First-principles data

Calculations on tetragonal CaPt$_3$P [P4mm] with r²SCAN yield an absorption of a small sphere in water (400 to 700 nm) of 17 μm²/μm³ and an absorption of a small sphere in water (700 to 1350 nm) of 4.2 μm²/μm³.
Calculations on tetragonal RhAl$_4$Ge [I4$_1$/amd] with r²SCAN yield an absorption of a small sphere in water (400 to 700 nm) of 9.5 μm²/μm³ and an absorption of a small sphere in water (700 to 1350 nm) of 8.2 μm²/μm³.